DFT results

According to DFT (r2SCAN), Mn2CoNi3 in Cmmm has a net magnetization of 1.82 μB per atom.